Simulation summary

- HfZrO4 (space group Pc, #7), O vacancy next to Si incorporated on the Hf sublattice (V_O–Si_Hf), polar orthorhombic phase, Hf and Zr in alternate (001) planes, charge +1, spin 1/2, on the O site with 2 Hf and 2 Zr at a mean 2.19 Å, about C1 symmetry: HSE (remark: this charge is never the stable one) combined contribution of all hafnium atoms to the net spin magnetisation 0.29 electrons, combined contribution of all oxygen atoms to the net spin magnetisation 0.30 electrons, combined contribution of all silicon atoms to the net spin magnetisation 0.00 electrons, combined contribution of all zirconium atoms to the net spin magnetisation 0.41 electrons
- Si0.5Ge0.5(100)-(2×1) with its dimer atoms each bearing one F, etch step F2(g) → F (on a further Ge) + F (on its neighbour Si and the site's own Ge), with the surface's Si-Ge (the named bond) parted (the first reaction of F2 near the Ge-Si back bond of (*Si)2(*SiF)GeF), near the site: one Si atom starts bonded to Si at 2.35, Ge at 2.39, Ge at 2.40, Ge at 2.40 Å, 1.22 nm² cell: r2SCAN+rVV10 (remark: one random arrangement of the alloy) F-F distance at the transition state, a bond that the reaction breaks 1.44 Å, lower bound on the magnitude of the transition-state imaginary frequency 137 cm-1
- reaction Mo(CH2CHCH2)Cp(CO)2* → Mo(CH2CHCH2)(CO)2* + (Cp)* on Mo(111): rev-vdW-DF2 (remark: this method missed its lab check; the barrier may be far too high, as the path may not begin at the reactant's lowest pose; only an estimate, as no saddle converged) activation energy from the adsorbed reactant 1.32 eV, E_a,app (from the gas-phase reactant) -3.58 eV
- amorphous phase of In-Ga-Zn-O with 4:1:1 cation stoichiometry, In atom (bonded to 4 O at 2.03 to 2.20 Å), defect-free, quenched sample 6: r²SCAN (remark: such values missed their lab check, which had only other elements; a learned potential made the glass; the sign means little, as η is near 1) indium-115 quadrupolar coupling C_Q -301 MHz, η (EFG) 0.99